First-principles data

Calculations on yttrium rhodium iridium boride (Y₂Rh₃Ir₂B₄) (Fmmm) with r²SCAN yield a unscreened plasma energy of free electrons of 3.01 eV, a least unscreened plasma energy over polarisations of 2.37 eV, a lowest plasmon of 14.07 eV, a sunlight absorbed by an opaque piece of 48 %, a daylight through a 10 nm film of 24 % and a width of hyperbolic range of 0.00 eV.
Calculations on Ca3Te2 (R-3m) with r2SCAN+rVV10 yield a unscreened plasma energy of free electrons of 1.76 eV, a least unscreened plasma energy over polarisations of 0.56 eV, a lowest plasmon of 1.32 eV, a width of clear window above plasmon of 1.67 eV, a sunlight absorbed by an opaque piece of 73 % and a daylight through a 10 nm film of 75 %.
With r²SCAN, we obtain for intermetallic Zr₈Co₂Ru (C2/m) a unscreened plasma energy of free electrons of 2.37 eV, a least unscreened plasma energy over polarisations of 1.96 eV, a lowest plasmon of 16.32 eV, a sunlight absorbed by an opaque piece of 41 %, a daylight through a 10 nm film of 17 % and a width of hyperbolic range of 0.00 eV.
With r2SCAN+rVV10, we obtain for Y6BiAs2Te3 (C2/m) a unscreened plasma energy of free electrons of 2.79 eV, a least unscreened plasma energy over polarisations of 2.31 eV, a lowest plasmon of 15.84 eV, a sunlight absorbed by an opaque piece of 62 %, a daylight through a 10 nm film of 56 % and a width of hyperbolic range of 0.00 eV.
With r²SCAN, we obtain for calcium silver germanide (Ca₅Ag₂Ge) (I4/mcm) a unscreened plasma energy of free electrons of 1.97 eV, a lowest plasmon of 10.55 eV, a plasmonic quality −ε1/ε2 at 633 nm of 0.47, a sunlight absorbed by an opaque piece of 41 %, a daylight through a 10 nm film of 39 % and a width of hyperbolic range of 0.00 eV.
With r²SCAN, we obtain for intermetallic Y₅AgAu₄ (P4/mmm) a unscreened plasma energy of free electrons of 5.11 eV, a least unscreened plasma energy over polarisations of 4.74 eV, a lowest plasmon of 11.11 eV, a plasmonic quality −ε1/ε2 at 633 nm of 0.69, a sunlight absorbed by an opaque piece of 38 % and a daylight through a 10 nm film of 56 %.
Calculations on calcium yttrium scandium selenide (CaYSc₂Se₄) (P2/m) with r²SCAN yield a unscreened plasma energy of free electrons of 4.40 eV, a least unscreened plasma energy over polarisations of 4.18 eV, a lowest plasmon of 2.24 eV, a width of clear window above plasmon of 0.00 eV, a plasmonic quality −ε1/ε2 at 633 nm of 0.77 and a sunlight absorbed by an opaque piece of 46 %.
Calculations on calcium bismuth fluoride (Ca₂BiF₂) (I4/mmm) with r²SCAN yield a unscreened plasma energy of free electrons of 4.89 eV, a least unscreened plasma energy over polarisations of 0.08 eV, a lowest plasmon of 2.64 eV, a width of clear window above plasmon of 0.73 eV, a plasmonic quality −ε1/ε2 at 633 nm of 4.1 and a sunlight absorbed by an opaque piece of 41 %.
With r²SCAN, we obtain for intermetallic BaSrPd₄Sn₂ (P6̄m2) a unscreened plasma energy of free electrons of 5.64 eV, a least unscreened plasma energy over polarisations of 1.50 eV, a lowest plasmon of 9.81 eV, a plasmonic quality −ε1/ε2 at 633 nm of 0.44, a sunlight absorbed by an opaque piece of 39 % and a daylight through a 10 nm film of 51 %.
Calculations on intermetallic Mg₅Rh₂Ir (I4/mmm) with r²SCAN yield a unscreened plasma energy of free electrons of 4.44 eV, a least unscreened plasma energy over polarisations of 4.02 eV, a lowest plasmon of 14.48 eV, a plasmonic quality −ε1/ε2 at 633 nm of 0.44, a sunlight absorbed by an opaque piece of 35 % and a daylight through a 10 nm film of 27 %.
With r²SCAN, we obtain for rhodium iridium germanide (RhIrGe₂) (P2₁/m) a unscreened plasma energy of free electrons of 4.61 eV, a least unscreened plasma energy over polarisations of 2.89 eV, a lowest plasmon of 20.86 eV, a sunlight absorbed by an opaque piece of 51 %, a daylight through a 10 nm film of 27 % and a width of hyperbolic range of 0.24 eV.
With r²SCAN, we obtain for strontium rhodium platinum germanide (Sr₂Rh₃PtGe₄) (P4̄m2) a unscreened plasma energy of free electrons of 3.79 eV, a least unscreened plasma energy over polarisations of 2.25 eV, a lowest plasmon of 14.21 eV, a plasmonic quality −ε1/ε2 at 633 nm of 0.71, a sunlight absorbed by an opaque piece of 37 % and a daylight through a 10 nm film of 41 %.
Calculations on hollandite KIr₄O₈ (I4/m) with r²SCAN yield a unscreened plasma energy of free electrons of 1.19 eV, a least unscreened plasma energy over polarisations of 0.91 eV, a lowest plasmon of 21.49 eV, a sunlight absorbed by an opaque piece of 73 %, a daylight through a 10 nm film of 76 % and a width of hyperbolic range of 0.04 eV.
Calculations on europium silicide (EuSi₂) (P6/mmm) with r²SCAN yield a unscreened plasma energy of free electrons of 3.28 eV, a least unscreened plasma energy over polarisations of 2.52 eV, a lowest plasmon of 14.64 eV, a plasmonic quality −ε1/ε2 at 633 nm of 0.91, a sunlight absorbed by an opaque piece of 36 % and a daylight through a 10 nm film of 32 %.
Calculations on MnFe2Ir (P4/mmm) with r²SCAN yield a unscreened plasma energy of free electrons of 3.91 eV, a least unscreened plasma energy over polarisations of 3.66 eV, a lowest plasmon of 22.75 eV, a sunlight absorbed by an opaque piece of 37 %, a daylight through a 10 nm film of 9 % and a width of hyperbolic range of 0.00 eV.
With r²SCAN, we obtain for intermetallic Zr₂MnGa (P4/mmm) a unscreened plasma energy of free electrons of 2.87 eV, a least unscreened plasma energy over polarisations of 1.64 eV, a lowest plasmon of 15.54 eV, a plasmonic quality −ε1/ε2 at 633 nm of 0.17, a sunlight absorbed by an opaque piece of 41 % and a daylight through a 10 nm film of 24 %.
With r²SCAN, we obtain for NbZnAl (Amm2) a unscreened plasma energy of free electrons of 2.64 eV, a least unscreened plasma energy over polarisations of 2.31 eV, a lowest plasmon of 17.29 eV, a sunlight absorbed by an opaque piece of 44 %, a daylight through a 10 nm film of 19 % and a width of hyperbolic range of 0.00 eV.
Calculations on LaRhZn2 (Pmmn) with r²SCAN yield a unscreened plasma energy of free electrons of 3.67 eV, a least unscreened plasma energy over polarisations of 2.56 eV, a lowest plasmon of 12.98 eV, a plasmonic quality −ε1/ε2 at 633 nm of 0.14, a sunlight absorbed by an opaque piece of 40 % and a daylight through a 10 nm film of 26 %.
With r²SCAN, we obtain for scandium zirconium sulfide (Sc₆ZrS₈) (Fm3̄m) a unscreened plasma energy of free electrons of 4.50 eV, a lowest plasmon of 2.40 eV, a width of clear window above plasmon of 0.00 eV, a plasmonic quality −ε1/ε2 at 633 nm of 1.4, a sunlight absorbed by an opaque piece of 41 % and a daylight through a 10 nm film of 82 %.
Calculations on intermetallic Sc₂RhGa (P4/mmm) with r²SCAN yield a unscreened plasma energy of free electrons of 4.69 eV, a least unscreened plasma energy over polarisations of 4.61 eV, a lowest plasmon of 13.62 eV, a plasmonic quality −ε1/ε2 at 633 nm of 0.02, a sunlight absorbed by an opaque piece of 45 % and a daylight through a 10 nm film of 28 %.
With r2SCAN+U, we obtain for calcium nickel oxide (CaNiO₃) (R3̄c) a unscreened plasma energy of free electrons of 1.08 eV, a least unscreened plasma energy over polarisations of 1.01 eV, a lowest plasmon of 4.38 eV, a width of clear window above plasmon of 0.00 eV, a sunlight absorbed by an opaque piece of 56 % and a daylight through a 10 nm film of 44 %.
Calculations on strontium manganese germanide (SrMn₃Ge₂) (P6₃/mmc) with r²SCAN yield a unscreened plasma energy of free electrons of 3.13 eV, a least unscreened plasma energy over polarisations of 3.05 eV, a lowest plasmon of 14.01 eV, a sunlight absorbed by an opaque piece of 56 %, a daylight through a 10 nm film of 34 % and a width of hyperbolic range of 0.00 eV.
With r²SCAN, we obtain for lanthanum palladium boride (La₂Pd₈B) (Amm2) a unscreened plasma energy of free electrons of 3.27 eV, a least unscreened plasma energy over polarisations of 2.65 eV, a lowest plasmon of 8.96 eV, a plasmonic quality −ε1/ε2 at 633 nm of 0.06, a sunlight absorbed by an opaque piece of 43 % and a daylight through a 10 nm film of 21 %.
Calculations on intermetallic La₂RhCu₄Ga₃ (P4̄m2) with r²SCAN yield a unscreened plasma energy of free electrons of 4.47 eV, a least unscreened plasma energy over polarisations of 3.08 eV, a lowest plasmon of 13.13 eV, a plasmonic quality −ε1/ε2 at 633 nm of 0.59, a sunlight absorbed by an opaque piece of 35 % and a daylight through a 10 nm film of 33 %.